DFT results

We ran r²SCAN+rVV10 on the ligand transfer O* + TiF4 → O-TiF3* + F*, which hands F to a top Hf atom (originally bonded to 6 O) on clean (-111)-oriented slab of monoclinic HfO2 (1.31 nm² cell) and found that its interatomic F-Hf distance in the activated complex (bond made by the reaction) is 1.97 angstrom, its interatomic Ti-O distance in the activated complex (bond made by the reaction) is 1.79 angstrom, its interatomic Ti-F distance in the activated complex (bond cleaved by the reaction) is 2.61 angstrom and its lower bound on the magnitude of the transition-state imaginary frequency is 77 cm⁻¹.